{"compound": "Fr2LiPmI6", "space_group": "Fm-3m", "method": "r²SCAN+rVV10 shifted to the HSE06 gap", "direct optical absorption onset E_onset at 10 μm⁻¹ [eV]": 4.26, "absorption coefficient at 589 nm from direct transitions [per μm]": 0.00, "ideal solar cell efficiency for a 0.5 μm thick absorber with direct absorption only [%]": 0.0}
{"compound": "antifluorite K2PtCl6", "space_group": "Fm-3m", "method": "r²SCAN+rVV10 shifted to the HSE06 gap", "direct optical absorption onset E_onset at 10 μm⁻¹ [eV]": 4.03, "absorption coefficient at 589 nm from direct transitions [per μm]": 0.00, "ideal solar cell efficiency for a 0.5 μm thick absorber with direct absorption only [%]": 1.3}